DFT results

Compound & Space group & System & Functional & Result \\
\hline
tetragonal MgCdSiS$_4$ & No. 82 & - & the Bethe-Salpeter equation (on r2SCAN's bands) & binding energy of the lowest singlet exciton by the Bethe-Salpeter equation 0.283 eV; height of the first bright exciton above the lowest singlet 0.000 meV; separation of the lowest singlet from the first that isn't dark 0.000 meV; height of the lowest singlet exciton above the lowest triplet 230.9 meV \\
rhombohedral Li$_7$CuAl$_8$O$_{16}$ & No. 166 & - & the Bethe-Salpeter equation (on r2SCAN's bands) & binding energy of the lowest singlet exciton by the Bethe-Salpeter equation 1.997 eV; height of the lowest singlet exciton above the lowest triplet 402.4 meV \\
cubic BaSrZnTeO$_6$ & No. 216 & gap: HSE06 & the Bethe-Salpeter equation (on r2SCAN's bands) & binding energy of the lowest singlet exciton by the Bethe-Salpeter equation 0.215 eV; separation of the lowest singlet from the first that isn't dark 215 meV \\
monoclinic Li$_2$MgB$_4$C$_4$ & No. 13 & gap: HSE06 & the Bethe-Salpeter equation (on r2SCAN's bands) & binding energy of the lowest singlet exciton by the Bethe-Salpeter equation 0.098 eV; height of the first bright exciton above the lowest singlet 75 meV; separation of the lowest singlet from the first that isn't dark 75 meV; height of the lowest singlet exciton above the lowest triplet 2.9 meV \\
orthorhombic RbAuO$_2$ & No. 63 & gap: G0W0 & the Bethe-Salpeter equation (on r2SCAN's bands) & binding energy of the lowest singlet exciton by the Bethe-Salpeter equation 2.108 eV; separation of the lowest singlet from the first that isn't dark 767 meV; height of the lowest singlet exciton above the lowest triplet 437.6 meV \\
rhombohedral Rb$_{31}$Ga(BF$_4$)$_2$Br$_{24}$Cl$_6$ & No. 160 & gap: HSE06 & the Bethe-Salpeter equation (on r2SCAN's bands) & binding energy of the lowest singlet exciton by the Bethe-Salpeter equation 1.591 eV; height of the first bright exciton above the lowest singlet 0.000 meV; separation of the lowest singlet from the first that isn't dark 0.000 meV; total oscillator strength of the first bright exciton 0.16 per nm³; best-polarised oscillator strength of the first bright exciton 0.5 per nm³; height of the lowest singlet exciton above the lowest triplet 1238.5 meV \\
Li6TeS2 & Immm & - & the Bethe-Salpeter equation (on r2SCAN's bands) & binding energy of the lowest singlet exciton by the Bethe-Salpeter equation 0.283 eV; separation of the lowest singlet from the first that isn't dark 0.000 meV \\
rhombohedral Na$_3$Zn$_4$InF$_{12}$ & No. 146 & gap: G0W0 & the Bethe-Salpeter equation (on r2SCAN's bands) & binding energy of the lowest singlet exciton by the Bethe-Salpeter equation 1.271 eV; height of the first bright exciton above the lowest singlet 0.000 meV; separation of the lowest singlet from the first that isn't dark 0.000 meV; total oscillator strength of the first bright exciton 1.73 per nm³; best-polarised oscillator strength of the first bright exciton 5.2 per nm³; height of the lowest singlet exciton above the lowest triplet 986.0 meV \\